{"compound": "Cs2RbMg3H9", "space_group": "R-3m", "system": "under uniaxial strain of -3% in the [11-20] direction", "method": "r2SCAN+SOC", "volume per atom [A^3/atom]": 15.8}
{"compound": "MgCaNi2P2", "space_group": "P-3m1", "method": "HSE06 hybrid DFT", "volume per atom [A^3/atom]": 15.2}
{"compound": "Pt2Cu3", "space_group": "R-3m", "system": "+1.2% biaxial strain parallel to (0001)", "method": "r2SCAN+D3(BJ)", "volume per atom [A^3/atom]": 13.2}
{"compound": "LiCuSc2Se4", "space_group": "I-42m", "method": "r2SCAN meta-GGA", "volume per atom [A^3/atom]": 25.2}